[GGA-PBEsol] Pd4Al3 (space group Immm): ΔEf = -0.74 eV/atom
[PET-MAD-S 1.6 (machine-learned potential)] Pt2AgAu (space group P2/m, No. 10) (remark: without LO-TO splitting): highest-frequency Γ mode without LO–TO splitting = 199 cm⁻¹